Computed values

We ran ωB97M-V/SMD//B3LYP-D4 on the cleavage of the Si–O bond by NH$_{3}$ in water for the Si(OSiH$_{3}$)$_{3}$-OH cluster model of SiO$_{2}$ (3 additional explicit water molecules, 1 M etchant, associative mechanism) (remark: this method missed its lab check) and found that its electronic energy of the third intermediate relative to the separated reactants (adduct) is -15.6 kJ/mol and its electronic energy of the fourth transition state relative to the separated reactants (Si-O breaks) is -7.2 kJ/mol.

When the silicon nitride wet-etch step in which aqueous HF with acetic acid breaks the Si-N bond of the model cluster Si(NH$_{2}$)$_{2}$(OH)-NHSiH$_{3}$ (1 M pre-complexed etchant, +3 explicit H2O, associative route) is calculated with ωB97M-V/SMD//B3LYP-D4 (remark: this method missed its lab check), the electronic energy of the third intermediate relative to the separated reactants (adduct) is -135.2 kJ/mol, the electronic energy of the fourth transition state relative to the separated reactants (2 H transfers) is -88.9 kJ/mol, the electronic energy of the fourth intermediate relative to the separated reactants (adduct) is -177.0 kJ/mol, the electronic energy of the fifth transition state relative to the separated reactants (Si-N breaks) is -139.9 kJ/mol and the electronic energy of the product complex relative to the separated reactants is -171.4 kJ/mol.

We ran ωB97M-V/SMD//B3LYP-D4 on the aqueous cleavage of the Si-N bond of Si(NH2)3-NHSiH3 (a cluster model of silicon nitride) by water (helped by HF) (3 further explicit waters, etchant at 1 mol/L, associative path) (remark: this method missed its lab check) and found that its electronic energy of the third intermediate relative to the separated reactants (adduct) is -109.0 kJ/mol, its electronic energy of the fourth transition state relative to the separated reactants (Si-N breaks) is -83.5 kJ/mol and its electronic energy of the product complex relative to the separated reactants is -166.7 kJ/mol.

When the aqueous cleavage of the Si-N bond of Si(NHSiH3)2F-NHSiH3 (a cluster model of silicon nitride) by HF with H3PO4 (3 further explicit waters, etchant at 1 mol/L, its parts already together, associative path) is calculated with ωB97M-V/SMD//B3LYP-D4 (remark: this method missed its lab check), the electronic energy of the third intermediate relative to the separated reactants (adduct) is -112.5 kJ/mol, the electronic energy of the fourth transition state relative to the separated reactants (2 H transfers) is -86.4 kJ/mol, the electronic energy of the fourth intermediate relative to the separated reactants (adduct) is -151.2 kJ/mol, the electronic energy of the fifth transition state relative to the separated reactants (Si-N breaks) is -97.2 kJ/mol and the electronic energy of the product complex relative to the separated reactants is -132.8 kJ/mol.

We ran ωB97M-V/SMD//B3LYP-D4 on Si-N bond scission by aqueous H$_{3}$PO$_{4}$ in Si(NH$_{2}$)$_{2}$F-NHSiH$_{3}$ (a model cluster for Si3N4) (4 additional explicit water molecules, 1 M etchant, associative mechanism) (remark: this method missed its lab check) and found that its electronic energy of the third intermediate relative to the separated reactants (adduct) is -148.2 kJ/mol, its electronic energy of the fourth transition state relative to the separated reactants (H transfer) is -138.7 kJ/mol, its electronic energy of the fourth intermediate relative to the separated reactants (adduct) is -149.0 kJ/mol, its electronic energy of the fifth transition state relative to the separated reactants (2 H transfers) is -122.4 kJ/mol, its electronic energy of the fifth intermediate relative to the separated reactants (adduct) is -186.0 kJ/mol and its electronic energy of the sixth transition state relative to the separated reactants (Si-N breaks) is -145.0 kJ/mol.

When Si-N bond scission by aqueous HF in SiF$_{3}$-NHSiH$_{3}$ (a model cluster for Si3N4) (3 additional explicit water molecules, 1 M etchant, associative mechanism) is calculated with ωB97M-V/SMD//B3LYP-D4 (remark: this method missed its lab check), the electronic energy of the third intermediate relative to the separated reactants (adduct) is -125.3 kJ/mol, the electronic energy of the fourth transition state relative to the separated reactants (Si-N breaks and H transfer) is -63.7 kJ/mol and the electronic energy of the product complex relative to the separated reactants is -126.8 kJ/mol.

We ran ωB97M-V/SMD//B3LYP-D4 on the Si-N cleavage reaction in silicon nitride wet etching by aqueous HF$_{2}$⁻ (model cluster Si(NH$_{2}$)(OH)$_{2}$-N(SiH$_{3}$)$_{2}$) (3 additional explicit water molecules, 1 M etchant, associative mechanism) (remark: this method missed its lab check) and found that its electronic energy of the third intermediate relative to the separated reactants (adduct) is -53.1 kJ/mol, its electronic energy of the fourth transition state relative to the separated reactants (Si-N breaks) is -46.3 kJ/mol and its electronic energy of the product complex relative to the separated reactants is -130.9 kJ/mol.

We ran ωB97M-V/SMD//B3LYP-D4 on Si-O bond breaking by HF$_{2}$⁻(aq) in SiO$_{2}$ modeled as a Si(OH)F$_{2}$-OSiH$_{3}$ cluster (3 additional explicit water molecules, 1 M etchant, associative mechanism) (remark: this method missed its lab check) and found that its electronic energy of the third intermediate relative to the separated reactants (adduct) is -83.8 kJ/mol, its electronic energy of the fourth transition state relative to the separated reactants (Si-O breaks) is -72.0 kJ/mol and its electronic energy of the product complex relative to the separated reactants is -88.8 kJ/mol.

We ran ωB97M-V/SMD//B3LYP-D4 on the rupture of the Si–N linkage of Si(NH$_{2}$)$_{2}$F–NHSiH$_{3}$ (a molecular model of silicon nitride) on reaction with the F⁻ ion in water (3 additional explicit water molecules, 1 M etchant, associative mechanism) (remark: this method missed its lab check) and found that its electronic energy of the third intermediate relative to the separated reactants (adduct) is -62.0 kJ/mol, its electronic energy of the fourth transition state relative to the separated reactants (H transfer) is -35.3 kJ/mol, its electronic energy of the fourth intermediate relative to the separated reactants (adduct) is -44.5 kJ/mol, its electronic energy of the fifth transition state relative to the separated reactants (Si-N breaks) is -25.0 kJ/mol and its electronic energy of the product complex relative to the separated reactants is -88.7 kJ/mol.

We ran ωB97M-V/SMD//B3LYP-D4 on Ti-O bond breaking by HF$_{2}$⁻(aq) in TiO$_{2}$ modeled as a Ti(OH)$_{3}$-OTi(OH)$_{3}$ cluster (pathway with the entering group first bound to the metal, at 1 M etchant with 3 more explicit waters) (remark: this method missed its lab check; includes the metal's uptake of water; the metal may hold too few waters; forms with a further bridge, which can be much lower, were left out) and found that its electronic energy of the third intermediate relative to the separated reactants (with the bond whole and a new group other than water on the metal) is -128.3 kJ/mol, its electronic energy of the fourth transition state relative to the separated reactants (Ti-O breaks) is -105.0 kJ/mol and its electronic energy of the product complex relative to the separated reactants is -116.1 kJ/mol.

When HF-mediated Si–O bond hydrolysis in SiF$_{3}$–OSiH$_{3}$ (SiO$_{2}$ cluster model) in water (3 additional explicit water molecules, 1 M etchant, associative mechanism) is calculated with ωB97M-V/SMD//B3LYP-D4 (remark: this method missed its lab check), the electronic energy of the third intermediate relative to the separated reactants (adduct) is -29.0 kJ/mol, the electronic energy of the fourth transition state relative to the separated reactants (Si-O breaks) is -16.6 kJ/mol and the electronic energy of the product complex relative to the separated reactants is -34.1 kJ/mol.

When the reaction in which OH⁻ cleaves the Ge–N bond of Ge(OH)$_{3}$-NHGe(OH)$_{3}$, a model fragment of an oxidised germanium nitride surface, in an aqueous medium (3 additional explicit water molecules, 1 M etchant, associative mechanism) is calculated with ωB97M-V/SMD//B3LYP-D4 (remark: this method missed its lab check), the electronic energy of the third intermediate relative to the separated reactants (adduct) is -93.7 kJ/mol, the electronic energy of the fourth transition state relative to the separated reactants (Ge-N breaks) is -92.4 kJ/mol and the electronic energy of the product complex relative to the separated reactants is -116.1 kJ/mol.

We ran ωB97M-V/SMD//B3LYP-D4 on the reaction of the silicon oxynitride model cluster Si(OSiH$_{3}$)$_{2}$(NH$_{2}$)-NHSiH$_{3}$ with HF in water to break the Si–N bond (3 additional explicit water molecules, 1 M etchant, associative mechanism) (remark: this method missed its lab check) and found that its electronic energy of the third intermediate relative to the separated reactants (adduct) is -127.2 kJ/mol, its electronic energy of the fourth transition state relative to the separated reactants (Si-N breaks) is -105.5 kJ/mol and its electronic energy of the product complex relative to the separated reactants is -139.3 kJ/mol.

When the aqueous cleavage of the B-O bond of B(OH)2-OSi(OH)3 (a cluster model of borosilicate glass) by HF with acetic acid (3 further explicit waters, etchant at 1 mol/L, its parts already together, associative path) is calculated with ωB97M-V/SMD//B3LYP-D4 (remark: this method missed its lab check), the electronic energy of the third intermediate relative to the separated reactants (adduct) is -44.8 kJ/mol, the electronic energy of the fourth transition state relative to the separated reactants (B-O breaks) is -39.0 kJ/mol and the electronic energy of the product complex relative to the separated reactants is -54.5 kJ/mol.

When the aqueous cleavage of the Si-N bond of Si(OH)3-N(SiH3)2 (a cluster model of silicon nitride) by two HF (3 further explicit waters, etchant at 1 mol/L, its parts already together, associative path) is calculated with ωB97M-V/SMD//B3LYP-D4 (remark: this method missed its lab check), the electronic energy of the third intermediate relative to the separated reactants (adduct) is -40.6 kJ/mol, the electronic energy of the fourth transition state relative to the separated reactants (Si-N breaks and 2 H transfers) is -24.3 kJ/mol and the electronic energy of the product complex relative to the separated reactants is -78.5 kJ/mol.

We ran ωB97M-V/SMD//B3LYP-D4 on the aqueous cleavage of the Si-O bond of Si(OH)F2-OSi(OH)3 (a cluster model of SiO2) by water (helped by H3PO4) (3 further explicit waters, etchant at 1 mol/L, associative path) (remark: this method missed its lab check) and found that its electronic energy of the third intermediate relative to the separated reactants (adduct) is -33.7 kJ/mol, its electronic energy of the fourth transition state relative to the separated reactants (Si-O breaks) is -23.4 kJ/mol and its electronic energy of the product complex relative to the separated reactants is -46.8 kJ/mol.

When the cleavage of the Si–O bond by NH$_{3}$ in water for the Si(OSiH$_{3}$)$_{2}$(OH)-OSiH$_{3}$ cluster model of SiO$_{2}$ (3 additional explicit water molecules, 1 M etchant, associative mechanism) is calculated with ωB97M-V/SMD//B3LYP-D4 (remark: this method missed its lab check), the electronic energy of the third intermediate relative to the separated reactants (adduct) is 2.3 kJ/mol, the electronic energy of the fourth intermediate relative to the separated reactants (adduct) is 2.7 kJ/mol, the electronic energy of the fourth transition state relative to the separated reactants (Si-O breaks) is 5.1 kJ/mol and the electronic energy of the product complex relative to the separated reactants is -28.9 kJ/mol.

We ran ωB97M-V/SMD//B3LYP-D4 on Si-O bond breaking in silicon oxynitride (modeled by the cluster Si(NHSiH$_{3}$)$_{2}$(OH)-OSiH$_{3}$) by H2O with assistance from H$_{3}$PO$_{4}$ in aqueous solution (3 additional explicit water molecules, 1 M etchant, associative mechanism) (remark: this method missed its lab check) and found that its electronic energy of the third intermediate relative to the separated reactants (adduct) is -21.7 kJ/mol, its electronic energy of the fourth transition state relative to the separated reactants (Si-O breaks) is -15.2 kJ/mol and its electronic energy of the product complex relative to the separated reactants is -35.7 kJ/mol.

We ran ωB97M-V/SMD//B3LYP-D4 on the aqueous cleavage of the Si-N bond of SiH2(NH2)-NHSiH3 (a cluster model of hydrogen-rich nitride or polysilazane) by HF2⁻ (3 further explicit waters, etchant at 1 mol/L, associative path) (remark: this method missed its lab check) and found that its electronic energy of the third intermediate relative to the separated reactants (adduct) is -80.3 kJ/mol and its electronic energy of the product complex relative to the separated reactants is -122.0 kJ/mol.

We ran ωB97M-V/SMD//B3LYP-D4 on aqueous Ge-O scission with F⁻ as the etching species (Ge(OH)F$_{2}$-OGe(OH)$_{3}$ cluster for GeO$_{2}$) (3 additional explicit water molecules, 1 M etchant, associative mechanism) (remark: this method missed its lab check) and found that its electronic energy of the third intermediate relative to the separated reactants (adduct) is -121.3 kJ/mol, its electronic energy of the fourth transition state relative to the separated reactants (Ge-O breaks) is -115.7 kJ/mol and its electronic energy of the product complex relative to the separated reactants is -128.5 kJ/mol.

We ran ωB97M-V/SMD//B3LYP-D4 on the aqueous cleavage of the Al-O bond of Al(OH)2(H2O)-OSi(OH)3 (a cluster model of a silicate of Al) by H2O2 (keeping its O-O bond) (3 further explicit waters, etchant at 1 mol/L, a path on which the metal first binds the new group) (remark: this method missed its lab check; includes the metal's uptake of water; the metal may hold too few waters; forms with a further bridge, which can be much lower, were left out) and found that its electronic energy of the third intermediate relative to the separated reactants (with the bond whole and a new group other than water on the metal) is -40.1 kJ/mol, its electronic energy of the fourth transition state relative to the separated reactants (Al-O breaks) is -28.4 kJ/mol and its electronic energy of the product complex relative to the separated reactants is -43.5 kJ/mol.

When rupture of the Si–O bond of SiF$_{3}$-OSi(OH)$_{3}$ (a molecular model of SiO$_{2}$) on water attack assisted by 1,2-diaminoethane in aqueous medium (3 additional explicit water molecules, 1 M etchant, associative mechanism) is calculated with ωB97M-V/SMD//B3LYP-D4 (remark: this method missed its lab check), the electronic energy of the third intermediate relative to the separated reactants (adduct) is -159.6 kJ/mol, the electronic energy of the fourth transition state relative to the separated reactants (Si-O breaks and H transfer) is -108.1 kJ/mol and the electronic energy of the product complex relative to the separated reactants is -135.8 kJ/mol.

We ran ωB97M-V/SMD//B3LYP-D4 on the rupture of the Si–N linkage of Si(OH)$_{3}$–NH$_{2}$ (a molecular model of silicon nitride) on reaction with the F⁻ ion in water (1 further explicit water, etchant at 1 mol/L, associative path) (remark: this method missed its lab check; with so few waters the separated reactants lie too high, so the etchant seems too reactive) and found that its electronic energy of the third intermediate relative to the separated reactants (adduct) is -59.6 kJ/mol, its electronic energy of the fourth transition state relative to the separated reactants (Si-N breaks) is -50.9 kJ/mol and its electronic energy of the product complex relative to the separated reactants is -88.6 kJ/mol.

When H$_{3}$PO$_{4}$-assisted hydrolysis of the Si–N bond in the silicon nitride cluster model Si(NHSiH$_{3}$)$_{2}$(OH)-NHSiH$_{3}$ in aqueous solution (3 additional explicit water molecules, 1 M etchant, associative mechanism) is calculated with ωB97M-V/SMD//B3LYP-D4 (remark: this method missed its lab check), the electronic energy of the third intermediate relative to the separated reactants (adduct) is -68.0 kJ/mol, the electronic energy of the fourth transition state relative to the separated reactants (2 H transfers) is -58.3 kJ/mol, the electronic energy of the fourth intermediate relative to the separated reactants (adduct) is -76.7 kJ/mol, the electronic energy of the fifth intermediate relative to the separated reactants (adduct) is -70.6 kJ/mol, the electronic energy of the sixth transition state relative to the separated reactants (Si-N breaks) is -49.3 kJ/mol and the electronic energy of the product complex relative to the separated reactants is -84.4 kJ/mol.

We ran ωB97M-V/SMD//B3LYP-D4 on the aqueous cleavage of the Si-O bond of Si(OH)2-O in the ring Si(OH)2O(Si(OH)2O)3 (a cluster model of SiO2) by HF2⁻ (3 additional explicit water molecules, 1 M etchant, associative mechanism) (remark: this method missed its lab check) and found that its electronic energy of the third intermediate relative to the separated reactants (adduct) is -66.7 kJ/mol, its electronic energy of the fourth transition state relative to the separated reactants (Si-O breaks) is -73.8 kJ/mol and its electronic energy of the product complex relative to the separated reactants is -100.6 kJ/mol.

When the aqueous cleavage of the Si-O bond of SiF2-O in the ring SiF2O(SiH2O)4 (a cluster model of SiO2) by HF2⁻ (3 further explicit waters, etchant at 1 mol/L, associative path) is calculated with ωB97M-V/SMD//B3LYP-D4 (remark: this method missed its lab check), the electronic energy of the third intermediate relative to the separated reactants (adduct) is -102.3 kJ/mol, the electronic energy of the fourth transition state relative to the separated reactants (Si-O breaks) is -81.4 kJ/mol and the electronic energy of the product complex relative to the separated reactants is -93.1 kJ/mol.

When the aqueous cleavage of the Si-O bond of Si(OH)F2-OSiH3 (a cluster model of SiO2) by water (3 further explicit waters, in pure water, associative path) is calculated with ωB97M-V/SMD//B3LYP-D4 (remark: this method missed its lab check), the electronic energy of the third intermediate relative to the separated reactants (adduct) is -17.6 kJ/mol, the electronic energy of the fourth transition state relative to the separated reactants (Si-O breaks) is -13.4 kJ/mol and the electronic energy of the product complex relative to the separated reactants is -30.3 kJ/mol.

We ran ωB97M-V/SMD//B3LYP-D4 on the aqueous cleavage of the Si-N bond of Si(NH2)3-NHSi(OH)3 (a cluster model of silicon nitride) by water (helped by H3PO4) (3 further explicit waters, etchant at 1 mol/L, associative path) (remark: this method missed its lab check) and found that its electronic energy of the third intermediate relative to the separated reactants (adduct) is -149.9 kJ/mol, its electronic energy of the fourth transition state relative to the separated reactants (Si-O forms) is -134.1 kJ/mol, its electronic energy of the fourth intermediate relative to the separated reactants (adduct) is -176.4 kJ/mol, its electronic energy of the fifth transition state relative to the separated reactants (2 H transfers) is -157.7 kJ/mol, its electronic energy of the fifth intermediate relative to the separated reactants (adduct) is -198.2 kJ/mol and its electronic energy of the sixth transition state relative to the separated reactants (Si-O breaks) is -122.2 kJ/mol.

We ran ωB97M-V/SMD//B3LYP-D4 on the cleavage of the Si–O bond by NH$_{3}$ in water for the Si(OSiH$_{3}$)(OH)$_{2}$-OSiH$_{3}$ cluster model of SiO$_{2}$ (3 additional explicit water molecules, 1 M etchant, associative mechanism) (remark: this method missed its lab check) and found that its electronic energy of the third intermediate relative to the separated reactants (adduct) is 13.4 kJ/mol, its electronic energy of the fourth transition state relative to the separated reactants (Si-O breaks) is 16.4 kJ/mol and its electronic energy of the product complex relative to the separated reactants is -27.9 kJ/mol.

We ran ωB97M-V/SMD//B3LYP-D4 on the aqueous cleavage of the Si-O bond of Si(NH2)2(OH)-OSiH3 (a cluster model of silicon oxynitride) by HF2⁻ (3 further explicit waters, etchant at 1 mol/L, associative path) (remark: this method missed its lab check) and found that its electronic energy of the third intermediate relative to the separated reactants (adduct) is -141.2 kJ/mol, its electronic energy of the fourth transition state relative to the separated reactants (Si-O breaks) is -63.4 kJ/mol and its electronic energy of the product complex relative to the separated reactants is -104.5 kJ/mol.

We ran ωB97M-V/SMD//B3LYP-D4 on Si-N bond breaking in silicon oxynitride (modeled by the cluster Si(OSiH$_{3}$)$_{2}$(NH$_{2}$)-NHSiH$_{3}$) by H2O with assistance from H$_{3}$PO$_{4}$ in aqueous solution (3 additional explicit water molecules, 1 M etchant, associative mechanism) (remark: this method missed its lab check) and found that its electronic energy of the third intermediate relative to the separated reactants (adduct) is -116.9 kJ/mol, its electronic energy of the fourth transition state relative to the separated reactants (2 H transfers) is -101.3 kJ/mol, its electronic energy of the fourth intermediate relative to the separated reactants (adduct) is -121.4 kJ/mol, its electronic energy of the fifth transition state relative to the separated reactants (Si-O breaks) is -86.3 kJ/mol, its electronic energy of the fifth intermediate relative to the separated reactants (adduct) is -106.2 kJ/mol and its electronic energy of the sixth transition state relative to the separated reactants (Si-N breaks) is -72.1 kJ/mol.

When the cleavage of the Ge–O bond by HF in water for the Ge(OH)F$_{2}$-OGe(OH)$_{3}$ cluster model of GeO$_{2}$ (3 additional explicit water molecules, 1 M etchant, associative mechanism) is calculated with ωB97M-V/SMD//B3LYP-D4 (remark: this method missed its lab check), the electronic energy of the third intermediate relative to the separated reactants (adduct) is -88.5 kJ/mol, the electronic energy of the fourth transition state relative to the separated reactants (H transfer) is -76.4 kJ/mol, the electronic energy of the fourth intermediate relative to the separated reactants (adduct) is -77.0 kJ/mol, the electronic energy of the fifth transition state relative to the separated reactants (Ge-O breaks) is -66.7 kJ/mol and the electronic energy of the product complex relative to the separated reactants is -89.0 kJ/mol.